SrAsH in R3m, +1.5% biaxial strain in the (0001) plane by r²SCAN -> volume per atom 22.8 Å³/atom
Ni4ZrHf2Sb4 in I-42m by GGA-PBEsol -> ΔEf -0.65 eV atom⁻¹
ZrNi2Al5 in I4/mmm by BLYP -> volume per atom 15.5 Å³/atom
C4H4Cl2 in P-1 by evGW0@r2SCAN -> computed VBM–CBM gap 5.67 eV
AgTa3 in Pm-3n by LDA (VWN) -> computed VBM–CBM gap 0.00 eV
PtHfGe in P63mc by WC -> computed VBM–CBM gap 0.00 eV
Sr2PbS3 in Immm by r²SCAN -> computed VBM–CBM gap 2.58 eV
MnB2 in Pmmn by r²SCAN -> D_calc 5.449 g cm⁻³, average distance from each atom to its closest neighbor 1.880 angstrom, a-axis lattice constant 2.828 angstrom, b 4.319 angstrom, lattice constant c 3.820 angstrom, ⟨d⟩ from the Mn site to its 8 NNs 2.102 angstrom [experimental value: MnB2 (hexagonal, P6/mmm): density 5.3 g/cm³ (298 K)]
Bi2GaMgPd8Mn4 in C2/m by GGA-PBEsol -> bulk elastic modulus 127 GPa
BiMgK in P4/nmm by WC -> volume per atom 33.1 Å³/atom
Cu2SiSe3 in Cc by GGA-PBEsol (remark: doubtful: the gap is so narrow that the bands may be inverted) -> electron effective mass m* 0.06 m_e
PI5 in P4/nmm by HSE06+D3(BJ) (remark: doubtful: it includes the strain energy of another functional's geometry) -> ΔEf -0.22 eV atom⁻¹
CaBaNH in P63mc by r²SCAN -> computed smallest valence-to-conduction band gap at the same k-point 2.138 eV
Si2H2Cl4 in P21/c by HSE06+BSE -> exciton binding energy (lowest direct state) 1.700 eV, energy of the first bright exciton 4.131 eV, n_BSE(589 nm) 1.833
InSbF6 in R-3 by HSE (remark: doubtful: two programs disagree under PBEsol) -> computed smallest valence-to-conduction band gap at the same k-point 4.700 eV
VNbC2 in P-6m2, at 5 GPa by GGA-PBEsol -> volume per atom 9.7 Å³/atom
In2NaAgS4 in I-42m by r²SCAN -> computed smallest valence-to-conduction band gap at the same k-point 1.375 eV
TiGeO4 in I-4, +1.5% biaxial strain in the (001) plane, other dimensions held by HSE -> computed VBM–CBM gap 6.26 eV
BiAcK2Te4 in P2/m by r²SCAN -> volume per atom 39.6 Å³/atom
Al6C3N2 in R-3m by GGA-PBEsol -> elastic stiffness constant C44 94.34 GPa, Hill-averaged Poisson ratio 0.245, isotropic aggregate VP 10.12 km s⁻¹, polycrystalline transverse sound velocity 5.886 km s⁻¹, θD from elastic constants 868.3 K
GaCrF6 in P-3 by r²SCAN -> ΔEf -2.98 eV atom⁻¹
TiIr in Pm-3m by HSE (remark: doubtful: it includes the strain energy of another functional's geometry) -> ΔEf -0.92 eV atom⁻¹
Ag4TeSe2 in P1 by GGA-PBEsol -> density of states N(E) averaged over approximately EF ± 0.4 eV 0.177 states/eV per atom
ordered Sc0.4In0.4Ga0.2N in R3m by GGA-PBEsol -> a-axis lattice constant 3.202 angstrom, lattice constant c 38.50 angstrom, D_calc 6.691 g cm⁻³, average distance from each atom to its closest neighbor 2.230 angstrom, shortest center-to-vertex distance in the Sc coordination polyhedron 2.225 angstrom, longest Sc bond length in the first coordination shell 2.231 angstrom